Compound, Space group, Case, Method, Remark, Result
CdS (cadmium sulfide), "P6_3mc, no. 186", "S_Cd, site 2b at 1/3 2/3 0.17, in the growth that favours it most", r2SCAN+rVV10 with HSE06 band edges, -, defect formation energy at mid-gap 2.11 eV
Sr2Zr7O16 (strontium zirconium oxide), "R-3, no. 148", "Vac_Sr, in the growth that favours it most", r2SCAN with HSE06 band edges, further charges may be stable, energy of formation for net charge +1 with the electron chemical potential at the VBM 2.44 eV; energy of formation for net charge 0 with the electron chemical potential at the VBM 3.78 eV; energy of formation for net charge -2 with the electron chemical potential at the VBM 6.27 eV
La6PtSn2 intermetallic, "P-62m, no. 189", "(10-10) surface, La-terminated, with Sn and La beneath", r²SCAN, -, mean of the two principal surface stresses (tension positive) 0.2 N/m
SrSi7P10, "P1, no. 1", "C_P, site 1a at 0.35 0.43 0.25", r2SCAN with HSE06 band edges, further charges may be stable, no. of unpaired e⁻ (charge 0) 1; no. of unpaired e⁻ (charge -1) 0.00
beta-Ga2O3, C2/m, C on O's site next to C on O's site, HSE06, C_O–C_O(+6) may not be converged; the host may rearrange around C_O–C_O(+6), metastable (+5/+6) defect level above the top of the valence band 0.88 eV; metastable (+5/+6) defect level below the bottom of the conduction band 3.30 eV
Ag2WO4 (silver tungsten oxide), "Pnnm, no. 58", "Vac_O, site 8h at 0.19 0.42 0.26", r2SCAN with HSE06 band edges, further charges may be stable, (0/+2) defect level above the top of the valence band 1.76 eV; (0/+2) defect level below the bottom of the conduction band 1.14 eV; (−1/0) defect level above the top of the valence band 2.49 eV; (−1/0) defect level below the bottom of the conduction band 0.41 eV
alpha-SnO, "P4/nmm, no. 129", H_i-F_O pair, r²SCAN, -, pairing energy (positive = bound) for F_O (q = +1) + H_i (q = +1) -> (F_O-H_i) (q = +2) -0.04 eV
rutile SnO2, -, In_Sn-Al_Sn pair, r²SCAN, -, pairing energy (positive = bound) for Al_Sn (q = 0) + In_Sn (q = -1) -> (Al_Sn-In_Sn) (q = -1) 0.11 eV; pairing energy (positive = bound) for Al_Sn (q = -1) + In_Sn (q = -1) -> (Al_Sn-In_Sn) (q = -2) -0.33 eV
Ba2Al2O5 (barium aluminum oxide), "Imma, no. 74", "Cr_Al, site 4e at 0 0.25 0.07", r2SCAN with HSE06 band edges, "The perfect crystal gains by a distortion that a defect or a carrier set off in another calculation, so it is probably unstable at 0 K, and these numbers are for the undistorted form", no. of unpaired e⁻ (charge +3) 0.00; no. of unpaired e⁻ (charge +2) 1; no. of unpaired e⁻ (charge +1) 2; no. of unpaired e⁻ (charge 0) 3; no. of unpaired e⁻ (charge -1) 4; no. of unpaired e⁻ (charge -2) 5
(InxAl1−x)2O3 (x = 0.104), "R-3c, no. 167", random mixed crystal, r²SCAN, -, "energy of mixing 49.2 meV atom⁻¹; alloy interaction parameter 1.317 eV per shared site; theoretical density 4.47 g/cm3; deviation from Vegard's law, (V − V_Vegard)/V_Vegard 0.5 %"
HgInAsSe, "R3m, no. 160", Vac_In, HSE06, -, (0/+1) defect level above the top of the valence band 0.20 eV; (0/+1) defect level below the bottom of the conduction band 0.00 eV
monoclinic HfO2, -, Si_Hf-Si_Hf pair, HSE06, -, (0/+1) defect level above the top of the valence band 0.93 eV; (0/+1) defect level below the bottom of the conduction band 4.76 eV; (−2/0) defect level above the top of the valence band 4.80 eV; (−2/0) defect level below the bottom of the conduction band 0.88 eV